Computed values

Crystal, Space group, Functional, Remark, Result
bismuth(III) telluride (Bi2Te3), #42, r2SCAN+rVV10, -, percent change of axes for 1 percent of volume (a) 0.14; percent change of axes for 1 percent of volume (b) 0.55; percent change of axes for 1 percent of volume (c) 0.31
Zr5AlSb3, P63/mcm, r2SCAN, -, percent change of axes for 1 percent of volume (a) 0.34; percent change of axes for 1 percent of volume (c) 0.33
calcium metagermanate perovskite, #62, r2SCAN, -, percent change of axes for 1 percent of volume (a) 0.36; percent change of axes for 1 percent of volume (b) 0.33; percent change of axes for 1 percent of volume (c) 0.31
BaCu2As2, I4/mmm, r2SCAN, "In frozen waves, with the same functional and other k-points, the mode nearest to the one at 37i cm⁻¹ lies at 26, so that frequency is doubtful", percent change of axes for 1 percent of volume (a) 0.12; percent change of axes for 1 percent of volume (c) 0.75
boron nitride (BN), #42, r2SCAN+rVV10, -, percent change of axes for 1 percent of volume (a) 0.03; percent change of axes for 1 percent of volume (b) 0.94; percent change of axes for 1 percent of volume (c) 0.04
TiGeSb, #129, r2SCAN, -, percent change of axes for 1 percent of volume (a) 0.33; percent change of axes for 1 percent of volume (c) 0.34
indium pyrosilicate (In2Si2O7), #12, r2SCAN, -, percent change of axes for 1 percent of volume (a) 0.28; percent change of axes for 1 percent of volume (b) 0.43; percent change of axes for 1 percent of volume (c) 0.33
AlB2-type yttrium disilicide, -, r2SCAN, -, percent change of axes for 1 percent of volume (a) 0.29; percent change of axes for 1 percent of volume (c) 0.42